Computed values

formula & case & theory & remark & result \\
\hline
a Si dangling bond (backed by two Si and one Ge) near the interface of SiO2 on Si0.5Ge0.5(001) strained to Si & 0.8 Å into the Si0.5Ge0.5 from interface 2, total charge 0, reaction: Si• + NH3 → Si-NH2 + H & RPBE & one path at one site in one model; the bonds that change differ from those named; the released atom ends up bonded, not free; not checked against measurements & transition-state energy relative to the isolated neutral dangling bond and gas-phase NH$_3$ 1.86 eV; ΔE$_{FS}$ vs. DB⁰ + NH$_3$(g) 1.13 eV \\
a Si dangling bond (backed by two O and one Si) near the interface of SiO2 on Si0.75Ge0.25(110) strained to Si & 1.4 Å into the amorphous SiO2 from interface 1, total charge 0, reaction: Si• + NH3 → Si-NH2 + H & r2SCAN+rVV10 & one path at one site in one model; the bonds that change differ from those named; the released atom ends up bonded, not free; only one step of a longer route, starting from an intermediate; not checked against measurements & transition-state energy relative to the isolated neutral dangling bond and gas-phase NH$_3$ 0.07 eV \\
Ga DB backed by three N atoms near the GaN(0001)/HfO$_2$ interface & 0.7 Å into the GaN from interface 1, the Ga face, (0001), of GaN against HfO2, total charge 0, reaction: Ga• + NH3 → Ga-NH2 + H & LC-ωPBE & one path at one site in one model; the released atom ends up bonded, not free; the path may cross electronic states; an end point may not be fully relaxed; may include a change elsewhere in the stack; more than one step, with one saddle converged; not checked against measurements & transition-state energy relative to the isolated neutral dangling bond and gas-phase NH$_3$ 0.95 eV \\